With rev-vdW-DF2, we obtain for rhombohedral scandium trifluoride [#167] (remark: has imaginary modes) a ΔE(Pm-3m − this structure) of 0.002 eV/atom.
Calculations on FeSi-type AlPd with rev-vdW-DF2 yield a ΔE(Pm-3m − this structure) of 0.043 eV/atom and a ΔE(R-3 − this structure) of 0.009 eV/atom.
With rev-vdW-DF2, we obtain for alpha-AlF3 [R-3c] a ΔE(Pm-3m − this structure) of 0.012 eV/atom.